First-principles data

compound; symmetry; case; theory; remark; result
TiWN2; R-3m; at 4 GPa; PBEsol; -; near-Fermi-level density of states (DOS, window half-width ≈ 0.2 eV) 0.510 states/eV per atom
NiBaOSe; Cmcm; -; LDA; doubtful: it includes the strain energy of another functional's geometry; heat of formation -1.51 eV/atom